Calculated properties

Calculations on Nb₃Se₂Te₄ (P-6m2) with r²SCAN+SOC yield a calculated energy gap of 0.0 eV.
With HSE, we obtain for InGa6P3As4 (R3m) a calculated energy gap of 1.5 eV.
With DFT-LDA, we obtain for PbSrPBr (R3m) a calculated energy gap of 1.3 eV.
With DD-RSH-CAM, we obtain for Al2TaNbO8 (P2) a calculated energy gap of 5.9 eV.